DFT results

With r2SCAN on r2SCAN+rVV10 geometries, we obtain for La on the Al site at the 180° domain boundary on the (10-10) plane in wurtzite AlN (IDB* zigzag wall, q = 0, 185 Å² of wall per defect) (remark: not checked against measurements) a magnitude of the energy change of the defect from one domain to the other of 0.000 eV.